| Crystal | Case | Functional | Remark | Result |
|---|---|---|---|---|
| Sr-Si co-doped wurtzite GaN with 25% Sr and 25% Si on the cation sites | fully relaxed, single Ga24Sr12Si12N48 SQS | r2SCAN+rVV10 | - | mean Born effective charge of Ga (perpendicular to c) 2.72 e; mean Born effective charge of Ga (along c) 2.80 e; mean Born effective charge of Sr (perpendicular to c) 2.36 e; mean Born effective charge of Sr (along c) 2.41 e; mean Born effective charge of Si (perpendicular to c) 3.10 e; mean Born effective charge of Si (along c) 3.21 e |
| Sr-Sn co-doped wurtzite GaN with 16.7% Sr and 16.7% Sn on the cation sites | fully relaxed, single Ga32Sr8Sn8N48 SQS | r2SCAN+rVV10 | the gap is narrow, which makes responses unsure | mean Born effective charge of Ga (perpendicular to c) 2.73 e; mean Born effective charge of Ga (along c) 2.80 e; mean Born effective charge of Sr (perpendicular to c) 2.28 e; mean Born effective charge of Sr (along c) 2.32 e; mean Born effective charge of Sn (perpendicular to c) 3.27 e; mean Born effective charge of Sn (along c) 3.43 e |
| wurtzite GaN with Li on 8.33% of the cation sites and Ti on 16.7% of the cation sites | stress-free, one quasi-random Ga36Ti8Li4N48 cell | r2SCAN+rVV10 | - | mean Born effective charge of Ga (perpendicular to c) 2.73 e; mean Born effective charge of Ga (along c) 2.86 e; mean Born effective charge of Ti (perpendicular to c) 3.56 e; mean Born effective charge of Ti (along c) 3.83 e; mean Born effective charge of Li (perpendicular to c) 0.94 e; mean Born effective charge of Li (along c) 1.07 e |
| cation-codoped polar orthorhombic Hf0.5Zr0.5O2 containing Ga (6.25% of cation sites) and P (6.25% of cation sites) | fully relaxed, single Hf14Zr14Ga2P2O64 SQS | r2SCAN+rVV10 | - | mean Born effective charge of Ga 3.36 e; mean Born effective charge of Hf 5.21 e; mean Born effective charge of Zr 5.28 e; mean Born effective charge of P 4.09 e; mean Born effective charge of O -2.53 e |